ordered In1.5Ga0.5O3 (space group R3), indium-site zinc (site 1 of 3), 1 of 12 replaced
functional: LDA
total spin magnetic moment of the cell: 1 Bohr magnetons
largest on-site spin moment: 0.125 Bohr magnetons

Ga4TeSe3 (space group P3m1), Cl substituting for Se (site 2 of 3), 1 in 12
functional: RPBE+D3
remark: doubtful
total spin magnetic moment of the cell: 0.111 Bohr magnetons
largest on-site spin moment: 0.007 Bohr magnetons

rutile MgF2 (space group P42/mnm), neutral F interstitial, under -2.4% of biaxial strain in the (001) plane, 24-atom cell
functional: PBEsol
total spin magnetic moment of the cell: 1 Bohr magnetons
largest on-site spin moment: 0.412 Bohr magnetons

NbPb2ScO6 (space group Amm2), neutral native niobium interstitial, supercell size: 30 atoms
functional: PBE
remark: doubtful: the moment doesn't fit the electron count, so bands are partly filled on this k-mesh
total spin magnetic moment of the cell: 0.876 Bohr magnetons
largest on-site spin moment: 0.519 Bohr magnetons

PbSi5C6 (space group P3m1), neutral C vacancy (site 5 of 6), 36-atom cell
functional: PBE
remark: doubtful
total spin magnetic moment of the cell: 0.322 Bohr magnetons
largest on-site spin moment: 0.027 Bohr magnetons

MgCd3S2Se2 (space group Cmm2), neutral cadmium-site vacancy (site 2 of 2), supercell size: 32 atoms
functional: PBEsol
remark: doubtful: the moment doesn't fit the electron count, so bands are partly filled on this k-mesh
total spin magnetic moment of the cell: 0.889 Bohr magnetons
largest on-site spin moment: 0.160 Bohr magnetons

B3Al2P5 (space group Cm), aluminum-site zinc (site 1 of 2), 1 of 6 replaced
functional: HSE06
remark: doubtful
total spin magnetic moment of the cell: 0.000 Bohr magnetons
largest on-site spin moment: 0.000 Bohr magnetons

wurtzite InAs (space group P63mc), O substituting for As, under -2% of biaxial strain in the (0001) plane, 1 in 18
functional: LDA
remark: doubtful
total spin magnetic moment of the cell: 0.215 Bohr magnetons
largest on-site spin moment: 0.035 Bohr magnetons

MoNa2O4 (space group I41/amd), sodium-site manganese, 1 of 8 replaced
functional: r²SCAN
total spin magnetic moment of the cell: 4.001 Bohr magnetons
largest on-site spin moment: 4.416 Bohr magnetons

HfZrS4 (space group P-3m1), As substituting for S (site 2 of 4), 1 in 24
functional: LDA
remark: doubtful
total spin magnetic moment of the cell: 0.008 Bohr magnetons
largest on-site spin moment: 0.002 Bohr magnetons

cobalt blue (Al2CoO4), cobalt-site silver, 1 of 8 replaced
functional: r2SCAN+rVV10
remark: doubtful: the moment doesn't fit the electron count, so bands are partly filled on this k-mesh
total spin magnetic moment of the cell: 2.528 Bohr magnetons
largest on-site spin moment: 2.529 Bohr magnetons

Ga2InSb3 (space group Cm), neutral gallium-site vacancy, supercell size: 30 atoms
functional: PBE
remark: doubtful
total spin magnetic moment of the cell: 0.002 Bohr magnetons
largest on-site spin moment: 0.000 Bohr magnetons

Co6NbAl (space group P4/mmm), neutral aluminum on the niobium site, supercell size: 32 atoms
functional: LDA
remark: doubtful
total spin magnetic moment of the cell: 6.942 Bohr magnetons

NbLuO4 (space group P2/c), neutral lutetium-site vacancy, supercell size: 24 atoms
functional: WC
total spin magnetic moment of the cell: 3 Bohr magnetons
largest on-site spin moment: 0.509 Bohr magnetons

spinel Sn3N4 (space group Fd-3m), neutral Sn vacancy (4-fold site), 28-atom cell
functional: mBJ
total spin magnetic moment of the cell: 4 Bohr magnetons
largest on-site spin moment: 0.623 Bohr magnetons

cubic spinel Ge3N4, germanium-site indium (4-fold site), 16.7% In doping
functional: PBE
total spin magnetic moment of the cell: 0.993 Bohr magnetons
largest on-site spin moment: 0.130 Bohr magnetons